## InCa₂KI₆ (space group R3)
LDA results
ΔHf: -1.7 eV per atom

## SnCu₂SiP₄ (space group I4̄)
HSE06 results
remark: doubtful: it includes the strain energy of another functional's geometry
ΔHf: 0.0 eV per atom

## PdYBa₂O₆ (space group Fm3̄m)
rev-vdW-DF2 results
remark: doubtful: it includes the strain energy of another functional's geometry
ΔHf: -2.4 eV per atom

## Zn₄PdNi₃As₄ (space group P4̄3m)
r²SCAN results
ΔHf: -0.3 eV per atom

## SnGeHgO₂Cl₂ (space group Cm)
PBEsol results
ΔHf: -0.9 eV per atom

## V₅Si (space group Cmmm)
TM results
remark: doubtful: it includes the strain energy of another functional's geometry
ΔHf: -0.3 eV per atom

## AgSrSi (space group I4̄m2)
TM results
ΔHf: -0.3 eV per atom

## Mg3Cd2ZnO6 (space group Amm2)
r2SCAN+rVV10 results
ΔHf: -2.1 eV per atom

## Al₂PtIr (space group Cmmm)
PBEsol results
ΔHf: -0.9 eV per atom

## Ti₃S₄Se₂ (space group P3m1)
r2SCAN+rVV10 results
ΔHf: -1.5 eV per atom

## Co₄CuTa (space group F4̄3m)
LDA results
remark: doubtful: it includes the strain energy of another functional's geometry
ΔHf: -0.1 eV per atom

## GaAlLaCaSi₂ (space group C2/m)
r2SCAN+SOC results
remark: doubtful: it includes the strain energy of another functional's geometry
ΔHf: -0.6 eV per atom

## Al8PAs5Sb2 (space group R3m)
PET-OMAD-S+D3(BJ) (machine-learned potential) results
ΔHf: -0.3 eV per atom

## Hf₃MgP₄ (space group Pm3̄m)
SCAN results
ΔHf: -1.2 eV per atom

## NiPtRuTa (space group Pmmm)
LDA results
ΔHf: -0.5 eV per atom

## Cu₃GeS₄ (space group I4̄2m)
MACE-MPA-0 (machine-learned potential) results
ΔHf: -0.3 eV per atom